am-Al2O3 with a surface OH concentration of 7.2 per nm², C atom (in C2H6In; bonded to 3 H and In; C-In 2.15 Å) of the adsorbed product of the step O-H* + InMe3 → O-InMe2* + CH4, at a coverage of 0.90/nm²
functional: HSE06 ΔSCF on r2SCAN+rVV10 geometries
remark: not checked against measurements; one small patch, and a learned potential made the glass; the surface is metastable, as it has a lower form; the product may have lower forms
shift in carbon 1s binding energy from that of carbon bonded to 3 H and In in trimethylindium vapour: 0.18 eV

hydroxyl-covered monoclinic ZrO2(-111) with a bridging OH density of 4.5 × 10¹⁴ cm⁻², C atom (bonded to 3 H and C; one of 2 alike) of intact adsorbed Ru(EtCp)2, at a coverage of 0.75/nm²
functional: PBEsol ΔSCF on r2SCAN+rVV10 geometries
remark: not checked against measurements
core-level C 1s binding-energy shift (relative to C bonded to 3 H and C in gaseous Ru(EtCp)2): -0.45 eV

bare GaN(10-10), C atom (bonded to O, and to N and Ga of the surface) of intact adsorbed CO, coverage 1.01 per nm²
functional: PBEsol ΔSCF on r2SCAN+rVV10 geometries
remark: not checked against measurements
chemical shift ΔE_b of the carbon 1s binding energy relative to carbon bonded to oxygen in CO vapour: -4.82 eV

amorphous SiO2 with a surface fluorine density of 4.1 nm⁻², C atom (bonded to 3 C and Hf; one of 2 alike) of intact adsorbed Hf(MeCp)2Me(OMe), at a coverage of 0.69/nm²
functional: r2SCAN ΔSCF on r2SCAN+rVV10 geometries
remark: not checked against measurements; one small patch, and a learned potential made the glass; the surface is metastable, as it has a lower form; partly dissociated, with a bond stretched by over 18%
core-level C 1s binding-energy shift (relative to C bonded to 3 C and Hf in gaseous Hf(MeCp)2Me(OMe)): 0.55 eV
initial-state part of the C 1s shift (relative to C bonded to 3 C and Hf in gaseous Hf(MeCp)2Me(OMe)): 1.09 eV
final-state (screening) part of the C 1s shift (relative to C bonded to 3 C and Hf in gaseous Hf(MeCp)2Me(OMe)): -0.54 eV

CuAu-I ordered In0.5Ga0.5As, C(As)-Te(As) pair, In and Ga in alternate (001) planes (the real alloy is mostly random), charge 0, atom: C with 2 Ga at 2.00 to 2.03 Å and 2 In at 2.26 Å, part of the defect
functional: PBEsol ΔSCF on r2SCAN geometries
remark: such values missed their lab check; one k-point can split like atoms by about 0.3 eV
ΔE_B(C 1s) relative to C_As (q = -1): 0.22 eV

Si0.5Ge0.5(100)-2×1 with 1 ML of H (one on every dimer atom), C atom (in C5H11O2; bonded to 3 H and C; one of 3 alike) of reacted tBuCOOH (turned into C5H11O2 (with H from the slab, on Si)), at a coverage of 0.82/nm²
functional: HSE06 ΔSCF on r2SCAN+rVV10 geometries
remark: not checked against measurements; one random arrangement of the alloy; other products may be lower
core-level C 1s binding-energy shift (relative to C bonded to 3 H and C in gaseous tBuCOOH, a mean over 3 such atoms): -0.92 eV

clean AlN(10-10) surface, C atom (bonded to 3 H and N; one of 4 alike) of intact adsorbed Hf(NEtMe)4, at a coverage of 0.59/nm²
functional: HSE06 ΔSCF on r2SCAN+rVV10 geometries
remark: not checked against measurements; partly dissociated, with a bond stretched by over 18%; at best metastable, as a reacted form is lower
C 1s CLS referenced to C bonded to 3 H and N in free Hf(NMeEt)4, average of 4 like atoms: -0.51 eV

clean monoclinic HfO2(-111) surface, C atom (in C2H6N; bonded to 3 H and N; one of 2 alike) of the adsorbed product of the step Sn(NMe2)4 → Sn(NMe2)3* + NMe2*, at a coverage of 0.76/nm²
functional: HSE06 ΔSCF on r2SCAN+rVV10 geometries
remark: not checked against measurements; the product may have lower forms
C 1s binding energy shift with respect to C bound to 3 H and one N in gas-phase TDMASn: -1.01 eV

SiO2 layer on the 4H-SiC(11-20) surface, C atom (bonded to 3 Si at 1.77 to 1.79 Å; 2.1 Å from the defect's centre; 2.0 Å into the 4H-SiC from the interface) at a Si vacancy (charge -2; spin moment 2 μB; 3.8 Å into the 4H-SiC from the interface) in a stack
functional: r2SCAN ΔSCF on HSE06 geometries
remark: atoms' shifts narrowly missed their lab check; one small model of the interface; the mean of any spin-split line
change in the same atom's C 1s binding energy on introducing the defect: -2.66 eV

Si(100)(2×1) with 0.5 ML OH and 0.5 ML H paired on each dimer, with OH confined to one side of the row, C atom (in C2H6Ga; bonded to 3 H and Ga; one of 2 alike) of the adsorbed product of the step O-H* + GaMe3 → O-GaMe2* + CH4, at a coverage of 0.85/nm²
functional: r2SCAN ΔSCF on r2SCAN+rVV10 geometries
remark: not checked against measurements; the surface is metastable, as it has a lower form; the product may have lower forms
C 1s core-level shift relative to C bonded to 3 H and Ga in gas-phase GaMe3: -1.25 eV
initial-state effect on the C 1s BE shift relative to the C atom bonded to 3 H and Ga in GaMe3 vapor: 0.05 eV
C 1s CLS final-state contribution (ref. C bonded to 3 H and Ga, gaseous TMGa): -1.30 eV

Pt(111) (clean surface), C atom (bonded to 3 H and C) of intact adsorbed EtSH, at a coverage of 0.94/nm²
functional: r2SCAN ΔSCF on r2SCAN+rVV10 geometries
remark: not checked against measurements
core-level C 1s binding-energy shift (relative to C bonded to 3 H and C in gaseous EtSH, after adding the adsorbate-free surface's work function): -0.74 eV
initial-state part of the C 1s shift (relative to C bonded to 3 H and C in gaseous EtSH, after adding the adsorbate-free surface's work function): 1.38 eV
final-state (screening) part of the C 1s shift (relative to C bonded to 3 H and C in gaseous EtSH, after adding the adsorbate-free surface's work function): -2.12 eV

bare (10-10) β-Si3N4, C atom (bonded to 3 H and C) of intact adsorbed EtOH, at a coverage of 0.76/nm²
functional: r2SCAN ΔSCF on r2SCAN+rVV10 geometries
remark: not checked against measurements; a bond of the surface opens
C 1s binding energy shift referenced to gas-phase ethanol (C bonded to 3 H and C): 0.57 eV
initial-state part of the C 1s shift (relative to C bonded to 3 H and C in gaseous EtOH): 1.72 eV
final-state (screening) part of the C 1s shift (relative to C bonded to 3 H and C in gaseous EtOH): -1.15 eV

hydroxylated (111) surface of bixbyite-type Y2O3 with a bridging OH coverage of 3.1 nm⁻², C atom (in C2H5O; bonded to 2 H, O and C) of reacted EtOH (split into C2H5O (on Y) and H (on O)), at a coverage of 0.52/nm²
functional: HSE06 ΔSCF on r2SCAN+rVV10 geometries
remark: not checked against measurements; other products may be lower
C 1s binding energy shift relative to the C bonded to 2 H, O and C in ethanol vapor: -2.16 eV

NH/TiN(111) (1 ML, bulk-continuation N sites), C atom (bonded to 3 H and Al; one of 2 alike) of intact adsorbed AlMe2Cl, at a coverage of 1.08/nm²
functional: r2SCAN ΔSCF on r2SCAN+rVV10 geometries
remark: not checked against measurements; an idealized termination; a bond of the surface opens; the hole is probably overscreened in this small cell
vacuum-referenced C 1s BE shift (adsorbate-free substrate's work function added) from the vapor-phase Me2AlCl value for C with bonds to 3 H and Al: -3.89 eV
final-state (screening) part of the C 1s shift (relative to C bonded to 3 H and Al in gaseous AlMe2Cl, after adding the adsorbate-free surface's work function): -1.65 eV

W(110) (clean surface), C atom (in CO; bonded to O, and to 2 W of the surface) of the adsorbed product of the step Co(C5H5)(CO)* → Co(C5H5)* + CO* (earlier: CoCp(CO)2 dissociates at its bond to CO), at a coverage of 0.88/nm²
functional: r2SCAN ΔSCF on r2SCAN+rVV10 geometries
remark: not checked against measurements; the product may have lower forms
vacuum-referenced C 1s binding-energy shift ΔE_b (adsorbate-free work function φ added) from C attached to O and Co in gaseous (η⁵-C₅H₅)Co(CO)₂: -2.92 eV
initial-state part of the C 1s shift (relative to C bonded to O and Co in gaseous CoCp(CO)2, after adding the adsorbate-free surface's work function): 0.45 eV
final-state (screening) part of the C 1s shift (relative to C bonded to O and Co in gaseous CoCp(CO)2, after adding the adsorbate-free surface's work function): -3.37 eV

hydroxylated wurtzite ZnO(0001) (5.6 bridging OH/nm²), C atom (bonded to 2 H and C, and to Zn of the surface) of intact adsorbed C2H4, at a coverage of 0.92/nm²
functional: r2SCAN ΔSCF on r2SCAN+rVV10 geometries
remark: not checked against measurements; the slab has an unscreened polarization field; a bond of the surface opens
chemical shift ΔE_b of the carbon 1s binding energy relative to carbon bonded to 2 hydrogen atoms and to carbon in C2H4 vapour: -4.28 eV
C 1s chemical shift in the initial-state approximation, referenced to carbon bonded to 2 H and one C in the free C2H4 molecule: -2.13 eV
final-state contribution to the C 1s core-level shift relative to C bonded to 2 H and C in gas-phase C2H4: -2.15 eV

(2×2)-O/Ru(0001) (0.25 ML, hcp hollow), C atom (in C9H15Pt; bonded to 3 H and Pt; one of 3 alike) of the adsorbed product of the step Pt(MeCp)Me3 → C9H15Pt* + H* (Pt(MeCp)Me3 dissociates at a C-H bond of the ring's methyl), at a coverage of 0.99/nm²
functional: RPBE ΔSCF on r2SCAN+rVV10 geometries
remark: not checked against measurements; the product may have lower forms; a charge-transfer final state, so the main line may lie higher
C 1s BE shift (adsorbate-free surface WF added, ref. C bonded to 3 H and Pt in MeCpPtMe3 gas): -0.15 eV

clean InP(110) surface, C atom (in C2H5Zn; bonded to 3 H and C) of the adsorbed product of the step ZnEt2 → ZnEt* + Et*, at a coverage of 0.68/nm²
functional: HSE06 ΔSCF on r2SCAN+rVV10 geometries
remark: not checked against measurements; the product may have lower forms
C 1s BE shift relative to C bonded to 3 H and C in isolated gas-phase DEZ: -0.76 eV

hydroxylated (111) surface of bixbyite-type In2O3 with a bridging OH coverage of 3.4 nm⁻², C atom (bonded to H and 2 O, and to O of the surface) of intact adsorbed HCOOH, at a coverage of 0.56/nm²
functional: r2SCAN ΔSCF on r2SCAN+rVV10 geometries
remark: not checked against measurements; at best metastable, as a reacted form is lower
ΔBE(C 1s) vs. C bonded to H and 2 O in HCOOH(g): -2.82 eV
C 1s CLS, initial-state component, relative to C bonded to H and 2 O in HCOOH(g): -0.53 eV
final-state component of the C 1s core-level shift (CLS) vs. C bonded to H and 2 O in gas-phase HCOOH: -2.29 eV

bare MgO(100), C atom (bonded to 3 H and N; one of 8 alike) of intact adsorbed Sn(NMe2)4, coverage 0.71 per nm²
functional: r2SCAN ΔSCF on r2SCAN+rVV10 geometries
remark: not checked against measurements
C 1s binding energy shift with respect to C bound to 3 H and one N in gas-phase TDMASn: -0.78 eV
initial-state C 1s CLS (ref.: C bonded to 3 H and N in gas-phase Sn(NMe2)4): 0.16 eV
screening contribution to the C 1s binding-energy shift relative to C bonded to 3 H and N in tetrakis(dimethylamido)tin vapour: -0.94 eV

bare CoSi2(111) slab whose topmost trilayer is Si–Co–Si, C atom (bonded to 3 H and N; one of 4 alike) of intact adsorbed Zr(NEtMe)4, at a coverage of 0.91/nm²
functional: PBEsol ΔSCF on r2SCAN+rVV10 geometries
remark: not checked against measurements
core-level C 1s binding-energy shift (relative to C bonded to 3 H and N in gaseous Zr(NEtMe)4, a mean over 4 such atoms, after adding the adsorbate-free surface's work function): -0.16 eV

Co(0001) (clean surface), C atom (bonded to 3 H and C; one of 2 alike) of intact adsorbed acetone, at a coverage of 1.19/nm²
functional: PBEsol ΔSCF on r2SCAN+rVV10 geometries
remark: not checked against measurements
core-level C 1s binding-energy shift (relative to C bonded to 3 H and C in gaseous acetone, after adding the adsorbate-free surface's work function): -1.59 eV

Mo(110), with half a layer of O in threefold hollows (2×1), C atom (in C2H6N; bonded to 3 H and N; one of 2 alike) of reacted HfCp(NMe2)3 (split into C9H17HfN2 (on Mo and O) and C2H6N (on Mo)), coverage 0.89 per nm²
functional: r2SCAN ΔSCF on r2SCAN+rVV10 geometries
remark: not checked against measurements; other products may be lower
work-function-corrected C 1s BE shift (adsorbate-free surface Φ added) relative to C coordinated to 3 H and one N in tris(dimethylamino)cyclopentadienylhafnium vapor: -0.42 eV

bare 4H-SiC(11-20), C atom (bonded to 3 H and Si; one of 3 alike) of intact adsorbed SiMe3Cl, at a coverage of 0.93/nm²
functional: PBEsol ΔSCF on r2SCAN+rVV10 geometries
remark: not checked against measurements; at best metastable, as a reacted form is lower
ΔBE(C 1s) vs. C bonded to 3 H and 1 Si in Me3SiCl(g): -0.03 eV

hydroxylated (0001) surface of hexagonal La2O3 with 10.0 OH groups per nm², C atom (in C6H17HfN2O; bonded to 3 H and N; one of 2 alike) of the adsorbed product of the step O-Hf(NEtMe)3* + H2O → O-Hf(NEtMe)2(OH)* + HNEtMe (earlier: Hf(NEtMe)4 binds at O-H and loses NEtMe as HNEtMe), at a coverage of 0.83/nm²
functional: HSE06 ΔSCF on r2SCAN+rVV10 geometries
remark: not checked against measurements; one of several forms of this termination; the surface is metastable, as it has a lower form; the product may have lower forms; a little less sure, as it converged slowly
C 1s CLS referenced to C bonded to 3 H and N in free Hf(NMeEt)4, average of 4 like atoms: -1.48 eV

Cu(111) (clean surface), C atom (bonded to 3 H and Si; one of 3 alike) of intact adsorbed trimethyl(pyrrolidino)silane, at a coverage of 0.67/nm²
functional: r2SCAN ΔSCF on r2SCAN+rVV10 geometries
remark: not checked against measurements
core-level C 1s binding-energy shift (relative to C bonded to 3 H and Si in gaseous SiMe3(NC4H8), after adding the adsorbate-free surface's work function): -0.77 eV
initial-state part of the C 1s shift (relative to C bonded to 3 H and Si in gaseous SiMe3(NC4H8), after adding the adsorbate-free surface's work function): 1.24 eV
final-state (screening) part of the C 1s shift (relative to C bonded to 3 H and Si in gaseous SiMe3(NC4H8), after adding the adsorbate-free surface's work function): -2.01 eV

Rh(111) (clean surface), C atom (in C2H6N; bonded to 3 H and N; one of 2 alike) of the adsorbed product of the step SiMe3(NMe2) → SiMe3* + NMe2*, at a coverage of 1.01/nm²
functional: r2SCAN ΔSCF on r2SCAN+rVV10 geometries
remark: not checked against measurements; the product may have lower forms
core-level C 1s binding-energy shift (relative to C bonded to 3 H and N in gaseous SiMe3(NMe2), after adding the adsorbate-free surface's work function): -0.98 eV
C 1s BE shift (initial-state only, adsorbate-free surface WF added, vs. C bound to 3 H and N in TMSDMA gas): 1.70 eV
ΔBE_final(C 1s) (screening term, vs C bonded to 3 H and N in gas-phase Me3SiNMe2, adsorbate-free surface WF added): -2.68 eV

amorphous InGaZnO4 with 6.9 OH per nm², C atom (bonded to N and 3 C; C-N 1.52 Å, C-C 1.53 Å) of intact adsorbed SiH2(NHtBu)2, coverage 0.43 per nm²
functional: r2SCAN ΔSCF on r2SCAN+rVV10 geometries
remark: not checked against measurements; one small patch, and a learned potential made the glass; the surface is metastable, as it has a lower form; a bond of the surface opens
core-level C 1s binding-energy shift (relative to C bonded to N and 3 C in gaseous SiH2(NHtBu)2): -0.43 eV
initial-state part of the C 1s shift (relative to C bonded to N and 3 C in gaseous SiH2(NHtBu)2): 0.54 eV
final-state (screening) part of the C 1s shift (relative to C bonded to N and 3 C in gaseous SiH2(NHtBu)2): -0.97 eV

bare RuAl(110), C atom (bonded to H, 2 C and Ru; C-C 1.44 to 1.46 Å, C-Ru 2.12 Å; one of 2 alike) of intact adsorbed Ru(EtCp)2, coverage 1.00 per nm²
functional: PBEsol ΔSCF on r2SCAN+rVV10 geometries
remark: not checked against measurements; partly dissociated, with a bond stretched by over 18%; at best metastable, as a reacted form is lower
core-level C 1s binding-energy shift (relative to C bonded to H, 2 C and Ru in gaseous Ru(EtCp)2, a mean over 2 such atoms, after adding the adsorbate-free surface's work function): -0.88 eV

gaseous butanol (BuOH), C atom (bonded to 3 H and C), molecule in vacuo
functional: CCSD(T) with a fixed core hole on r2SCAN+rVV10 geometries
shift in C 1s core ionisation energy relative to carbon attached to 4 H in CH4 gas: -0.41 eV

adsorbate-free cubic-phase TaN(100) with structural distortion, C atom (bonded to H and 2 C, and to Ta of the surface; C-C 1.44 to 1.52 Å, C-surface Ta 2.37 Å; one of 4 alike) of intact adsorbed aniline, at a coverage of 0.65/nm²
functional: r2SCAN ΔSCF on r2SCAN+rVV10 geometries
remark: not checked against measurements; the thin slab distorts; the surface is metastable, as it has a lower form; the slab is probably too thin, so it may be 0.4 eV off
core-level C 1s binding-energy shift (relative to C bonded to H and 2 C in gaseous aniline, a mean over 4 such atoms, after adding the adsorbate-free surface's work function): -2.29 eV
initial-state part of the C 1s shift (relative to C bonded to H and 2 C in gaseous aniline, a mean over 4 such atoms, after adding the adsorbate-free surface's work function): 0.10 eV
final-state (screening) part of the C 1s shift (relative to C bonded to H and 2 C in gaseous aniline, a mean over 4 such atoms, after adding the adsorbate-free surface's work function): -2.39 eV

beta-Ga2O3 [C2/m], C on O's site next to interstitial Li, charge -1, on the O site with 4 Ga at 1.87 to 2.07 Å, atom: C with 4 Ga at 1.89 to 1.98 Å and 1 Li at 2.21 Å, part of the defect
functional: HSE06 ΔSCF on r2SCAN geometries
remark: such values missed their lab check
ΔE_B(C 1s) relative to C_i (q = +4): -11.88 eV